compound; space group; method; result
Ti2Mo5Co; Pmmm; PBEsol+DMFT; "largest local d moment surviving at long times in the paramagnet 0.499 μB; largest instantaneous d-shell moment m_inst 1.766 μB; mass enhancement m*/m 1.336"
tetragonal Re4FeAl5; P4/mmm; PBEsol+DMFT; "largest local d moment surviving at long times in the paramagnet 0.574 μB; largest instantaneous d-shell moment m_inst 1.785 μB; mass enhancement m*/m 1.166"
trigonal Cr2MoS2Se4; P3m1; PBEsol+DMFT; "largest local d moment surviving at long times in the paramagnet 0.105 μB; largest instantaneous d-shell moment m_inst 2.025 μB"
ErZrCo2; Fm-3m; PBEsol+DMFT; "largest local d moment surviving at long times in the paramagnet 0.395 μB; largest instantaneous d-shell moment m_inst 1.470 μB; mass enhancement m*/m 1.659"